We ran r²SCAN on HSE06 geometries on a C-on-O substitution paired with a W-on-Hf substitution (C_O–W_Hf) in monoclinic HfO2 (charge -1, spin 1/2, on the O site with 4 Hf at a mean 2.20 Å, about C1 symmetry, nucleus: O with 1 W at 2.00 Å and 2 Hf at 2.05 to 2.12 Å, 2.0 Å from the atom with the most spin) (remark: in a test radical the isotropic part was over 25% off the all-electron value) and found that its ¹⁷O hyperfine coupling (Axx + Ayy + Azz)/3 is -2.21 MHz and its electron–nuclear dipolar coupling constant T for ¹⁷O (A∥ = A_iso + 2T) is -5.42 MHz.
We ran HSE06 on a Mg-on-Hf substitution paired with a W-on-Hf substitution (Mg_Hf–W_Hf) in hafnium zirconium oxide HfZrO4 (space group Pc) (polar orthorhombic phase, Hf and Zr in alternate (001) planes, charge -2, spin 1, about C1 symmetry, nucleus: O with 1 W at 2.09 Å, 2 Zr at 2.16 to 2.25 Å and 1 Hf at 2.24 Å, 2.09 Å from the atom with the most spin) and found that its ¹⁷O hyperfine coupling (Axx + Ayy + Azz)/3 is 1.42 MHz, its electron–nuclear dipolar coupling constant T for ¹⁷O (A∥ = A_iso + 2T) is 1.94 MHz, its net spin within the atom's Voronoi cell is 0.061 electrons and its integrated p spin density inside the atomic PAW sphere is 0.013 electrons.
We ran r²SCAN on HSE06 geometries on a Ca-on-Al substitution paired with a Ge-on-Al substitution (Ca_Al–Ge_Al) in corundum (Al2O3) (charge +1, spin 1/2, about C1 symmetry, nucleus: O with 4 Al at 1.87 to 2.18 Å and 1 O at 2.12 Å, with the most spin) (remark: in a test radical the isotropic part was over 25% off the all-electron value) and found that its ¹⁷O hyperfine coupling (Axx + Ayy + Azz)/3 is -78.7 MHz and its electron–nuclear dipolar coupling constant T for ¹⁷O (A∥ = A_iso + 2T) is -74.0 MHz.
When a C-on-O substitution paired with a Cl-on-O substitution (C_O–Cl_O) in m-O2Zr (charge -2, spin 1/2, on the O site with 4 Zr at a mean 2.21 Å and the O site with 3 Zr at a mean 2.09 Å, about C1 symmetry, nucleus: O with 4 Zr at 2.15 to 2.28 Å, 3.75 Å from the atom with the most spin) is calculated with DD-PBE0 on HSE06 geometries, the ¹⁷O hyperfine coupling (Axx + Ayy + Azz)/3 is -0.63 MHz, the electron–nuclear dipolar coupling constant T for ¹⁷O (A∥ = A_iso + 2T) is -2.49 MHz and the net spin within the atom's Voronoi cell is 0.024 electrons.
We ran r²SCAN on HSE06 geometries on a Ca-on-Ga substitution paired with an In-on-Ga substitution (Ca_Ga–In_Ga) in beta-Ga2O3 (charge 0, spin 1/2, on the Ga site with 6 O at a mean 2.00 Å and the Ga site with 6 O at a mean 2.00 Å, about C1 symmetry, nucleus: O with 3 Ga at 1.84 to 1.97 Å, 2.79 Å from the atom with the most spin) (remark: in a test radical the isotropic part was over 25% off the all-electron value) and found that its ¹⁷O hyperfine coupling (Axx + Ayy + Azz)/3 is -18.7 MHz and its electron–nuclear dipolar coupling constant T for ¹⁷O (A∥ = A_iso + 2T) is -16.3 MHz.
We ran r²SCAN on HSE06 geometries on a Sb-on-Hf substitution (Sb_Hf) in hafnon (HfO4Si) (charge -2, spin 1/2, about D2d symmetry, nucleus: O with 1 Si at 1.61 Å, 1 Hf at 2.13 Å and 1 Sb at 2.25 Å, 2.25 Å from the atom with the most spin, mean of 4 alike) (remark: this charge is never the stable one; in a test radical the isotropic part was over 25% off the all-electron value) and found that its ¹⁷O hyperfine coupling (Axx + Ayy + Azz)/3 is -8.38 MHz and its electron–nuclear dipolar coupling constant T for ¹⁷O (A∥ = A_iso + 2T) is -1.03 MHz.
When a N-on-O substitution paired with a Mg-site vacancy (N_O–V_Mg) in magnesium oxide MgO (charge -1, spin 1, about C2v symmetry, nucleus: O with 6 Mg at 2.09 to 2.15 Å, 2.97 Å from the atom with the most spin, mean of 4 alike) is calculated with DD-PBE0 on HSE06 geometries, the ¹⁷O hyperfine coupling (Axx + Ayy + Azz)/3 is -2.69 MHz, the electron–nuclear dipolar coupling constant T for ¹⁷O (A∥ = A_iso + 2T) is -2.33 MHz, the ¹⁷O quadrupole coupling constant is 0.47 MHz and the net spin within the atom's Voronoi cell is 0.022 electrons.
We ran r²SCAN on HSE06 geometries on a vanadium-on-Ti substitution in anatase (O2Ti) (charge 0, spin 1/2, about Cs symmetry, nucleus: O with 2 Ti at 1.88 to 1.90 Å and 1 V at 2.08 Å, 2.08 Å from the atom with the most spin) (remark: in a test radical the isotropic part was over 25% off the all-electron value) and found that its ¹⁷O hyperfine coupling (Axx + Ayy + Azz)/3 is -1.51 MHz and its electron–nuclear dipolar coupling constant T for ¹⁷O (A∥ = A_iso + 2T) is -2.46 MHz.
When Zr on Si's site next to interstitial Li in α-quartz SiO2 (space group P3221) (charge 0, spin 1/2, about C2 symmetry, nucleus: O with 1 Si at 1.58 Å, 1 Li at 1.82 Å and 1 Zr at 2.08 Å, 2.08 Å from the atom with the most spin, mean of 2 alike) is calculated with HSE06, the ¹⁷O hyperfine coupling (Axx + Ayy + Azz)/3 is -5.95 MHz, the electron–nuclear dipolar coupling constant T for ¹⁷O (A∥ = A_iso + 2T) is -4.40 MHz, the ¹⁷O quadrupole coupling constant is -2.91 MHz, the ηQ is 0.45, the net spin within the atom's Voronoi cell is 0.060 electrons and the local s-channel spin population (PAW-sphere projection) is 0.001 electrons.
We ran PBEsol on HSE06 geometries on a B-on-Si substitution paired with a B-on-Si substitution (B_Si–B_Si) in N2OSi2 (space group Cmc21) (charge -1, spin 1/2, about C1 symmetry, nucleus: O with 1 B at 1.46 Å and 1 Si at 1.61 Å, 2.47 Å from the atom with the most spin) and found that its ¹⁷O hyperfine coupling (Axx + Ayy + Azz)/3 is -16.7 MHz, its electron–nuclear dipolar coupling constant T for ¹⁷O (A∥ = A_iso + 2T) is -7.50 MHz, its ¹⁷O quadrupole coupling constant is -6.03 MHz and its net spin within the atom's Voronoi cell is 0.046 electrons.
When K replacing Zn in OZn (charge 0, spin 1/2, about Cs symmetry, nucleus: O with 4 Zn at 1.93 to 1.99 Å, 2.85 Å from the atom with the most spin, mean of 2 alike) is calculated with r²SCAN on HSE06 geometries (remark: in a test radical the isotropic part was over 25% off the all-electron value), the ¹⁷O hyperfine coupling (Axx + Ayy + Azz)/3 is -4.64 MHz and the electron–nuclear dipolar coupling constant T for ¹⁷O (A∥ = A_iso + 2T) is -8.16 MHz.
We ran HSE06 on a Ga-on-Ge substitution paired with a Si-on-Ge substitution (Ga_Ge–Si_Ge) in argutite (GeO2) (charge 0, spin 1/2, about Cs symmetry, nucleus: O with 1 Si at 1.84 Å, 1 Ge at 2.05 Å and 1 Ga at 2.08 Å, with the most spin) and found that its ¹⁷O hyperfine coupling (Axx + Ayy + Azz)/3 is -56.2 MHz, its electron–nuclear dipolar coupling constant T for ¹⁷O (A∥ = A_iso + 2T) is -121 MHz, its ¹⁷O quadrupole coupling constant is -11.0 MHz, its ηQ is 0.44, its net spin within the atom's Voronoi cell is 0.783 electrons and its local s-channel spin population (PAW-sphere projection) is 0.013 electrons.
We ran HSE06 on La on Zr's site in ZrSiO4 (space group I41/amd) (charge +1, spin 1, about C1 symmetry, nucleus: O with 1 Si at 1.66 Å and 2 Zr at 2.23 to 2.29 Å, 5.67 Å from the atom with the most spin) (remark: the defect's images may have set the spin's place) and found that its ¹⁷O hyperfine coupling (Axx + Ayy + Azz)/3 is -22.6 MHz, its electron–nuclear dipolar coupling constant T for ¹⁷O (A∥ = A_iso + 2T) is -28.7 MHz, its net spin within the atom's Voronoi cell is 0.350 electrons, its local s-channel spin population (PAW-sphere projection) is 0.008 electrons and its integrated p spin density inside the atomic PAW sphere is 0.301 electrons.
When a Mg-on-Ti substitution paired with an O-site vacancy (Mg_Ti–V_O) in antiferrodistortive O3SrTi (charge +1, spin 1/2, on the O site with 4 Sr and 2 Ti at a mean 2.49 Å, about C1 symmetry, nucleus: O with 2 Ti at 1.95 to 2.23 Å and 3 Sr at 2.63 to 2.89 Å, with the most spin, mean of 2 alike) is calculated with PBEsol on HSE06 geometries (remark: this charge is never the stable one; some of the distortion may be the host's own), the ¹⁷O hyperfine coupling (Axx + Ayy + Azz)/3 is -24.4 MHz, the electron–nuclear dipolar coupling constant T for ¹⁷O (A∥ = A_iso + 2T) is -55.1 MHz, the ¹⁷O quadrupole coupling constant is -4.75 MHz and the net spin within the atom's Voronoi cell is 0.364 electrons.
We ran HSE06 on a Ge-on-Y substitution paired with interstitial H (Ge_Y–H_i) in bixbyite O3Y2 (charge +1, spin 1/2, on the Y site with 6 O at a mean 2.28 Å, about C1 symmetry, nucleus: O with 1 H at 0.98 Å and 3 Y at 2.25 to 2.38 Å, 3.07 Å from the atom with the most spin) (remark: this charge is never the stable one) and found that its ¹⁷O hyperfine coupling (Axx + Ayy + Azz)/3 is -34.7 MHz, its electron–nuclear dipolar coupling constant T for ¹⁷O (A∥ = A_iso + 2T) is -10.8 MHz, its ¹⁷O quadrupole coupling constant is -7.32 MHz, its ηQ is 0.04, its net spin within the atom's Voronoi cell is 0.059 electrons and its local s-channel spin population (PAW-sphere projection) is 0.004 electrons.
We ran DD-PBE0 on HSE06 geometries on a Fe-on-La substitution (Fe_La) in hexagonal La2O3 (space group P-3m1) (charge +3, spin 2, about C1 symmetry, nucleus: O with 5 La at 2.61 to 2.81 Å and 4 O at 2.87 to 2.95 Å, 3.43 Å from the atom with the most spin) (remark: this charge is never the stable one; a lower, rearranged state exists) and found that its ¹⁷O hyperfine coupling (Axx + Ayy + Azz)/3 is -10.0 MHz, its electron–nuclear dipolar coupling constant T for ¹⁷O (A∥ = A_iso + 2T) is -32.1 MHz, its ¹⁷O quadrupole coupling constant is -15.9 MHz and its net spin within the atom's Voronoi cell is 0.901 electrons.